First-principles data

With a dielectric-dependent hybrid with spin–orbit coupling, we obtain for BaSnO3/SrZr0.75Ti0.25O3 on SrZr0.75Ti0.25O3(001) a valence-band edge of BaSnO3 above that of SrZr0.75Ti0.25O3 of -0.288 eV, a theoretical Eg(BaSnO3) of 3.398 eV and a theoretical Eg(SrZr0.75Ti0.25O3) of 4.709 eV.

Calculations on the MnAl(001)/ZnSnAs2(100) interface with r²SCAN+rVV10 yield a minimum distance across the interface d_min of 2.43 Å and an interfacial dipole shift of -0.28 eV.

With r²SCAN with hybrid band edges, we obtain for an amorphous Mg0.7In0.3O1.15 gate dielectric on Ge (remark: a learned potential made the glass; this method failed its lab check) a conduction-band edge of Mg0.7In0.3O1.15 above that of Ge of 0.277 eV and a valence-band edge of Ge above that of Mg0.7In0.3O1.15 of 3.152 eV.

Calculations on the Cr2AlC(0001)/Ca4Bi2O(001) interface with r²SCAN+rVV10 yield a minimum distance across the interface d_min of 2.85 Å and an interfacial dipole shift of 2.22 eV.

With r²SCAN+rVV10, we obtain for Fm-3m Co2FeGa(110) on F-43m BP(110) (remark: this method failed a lab check: work of separation) a work of separation of 2.64 J/m^2.

Calculations on the In0.8125Ga0.1875As0.4375P0.5625–InP heterointerface on InP(001) with HSE06 with spin–orbit coupling yield a conduction-band edge of InP above that of In0.8125Ga0.1875As0.4375P0.5625 of 0.170 eV, a valence-band edge of In0.8125Ga0.1875As0.4375P0.5625 above that of InP of 0.226 eV, a theoretical Eg(In0.8125Ga0.1875As0.4375P0.5625) of 0.988 eV and a theoretical Eg(InP) of 1.384 eV.

Calculations on Se substituting for N at the AlN/GaN(0001) heterointerface (2.85×10¹⁴/cm²) with DFT-r2SCAN yield an E_rel (N site, GaN interior, main interface site = 0) of -0.03 eV, a substitutional impurity energy on the nitrogen site in the sixth atomic plane of GaN, referenced to the principal interface site of -0.01 eV, a relative energy E_rel at the nitrogen site in the 4th atomic plane of GaN (main interface site as reference) of 0.00 eV, an energy at the N site in the second atomic layer of GaN relative to the main interface site of 0.10 eV, a relative energy E_rel at the nitrogen site in the 1st atomic plane of AlN (main interface site taken as zero) of 0.54 eV and an E_rel (N site, AlN interior, main interface site = 0) of 0.87 eV.

With r²SCAN+rVV10 with HSE06 band edges, we obtain for the SiO2(110) [I-42d]/PbCl2(001) interface a valence-band edge of SiO2 above that of PbCl2 of -1.88 eV.

With r²SCAN+rVV10, we obtain for 1L-MgAl2S4/1L-Mo0.5W0.5S2 an E_bind of 14.87 meV/Å², a d_int of 3.383 Å and a dipole-induced potential step at the interface of -0.107 eV.

With r²SCAN+rVV10, we obtain for the YSi(010)/LiO(10-10) interface a minimum distance across the interface d_min of 2.01 Å and an interfacial dipole shift of 0.83 eV.

With DFT-r2SCAN, we obtain for crystalline HfWN2 on amorphous Al2O3 (remark: a learned potential made the glass; this method failed its lab check) an effective work function of the metal on the dielectric of 4.720 eV.

Calculations on Sn substituting for Si at the type-A NiSi2(111)/Si(111) interface (1.95×10¹⁴/cm²) with DFT-r2SCAN (remark: an idealized interface; this method failed its lab check) yield an energy on the substitutional site in the interior of Si relative to the main interface site of 0.17 eV, a substitutional dopant energy in the sixth silicon atomic layer from the interface, referenced to the primary interface site of 0.17 eV, an energy for Si-site substitution in the third atomic layer of Si with respect to the main interfacial site of 0.16 eV, an energy at the substitutional site in the second Si atomic layer relative to the main interface site of 0.15 eV, an energy on the substitutional site in the first atomic layer of Si relative to the main interface site of 0.18 eV and a relative energy E_rel at the silicon site in the 1st atomic plane of NiSi2 (main interface site taken as zero) of 0.00 eV.